Calculated properties

Calculations on the N-Ag pair (N_O–Ag_Zn) in zincite (zinc(II) oxide) with DFT-HSE06 yield a metastable E(2+/+) - E_VBM of 1.29 eV, a metastable E_CBM - E(2+/+) of 1.24 eV, a metastable E(+/0) - E_VBM of 0.62 eV and a metastable E_CBM - E(+/0) of 1.92 eV.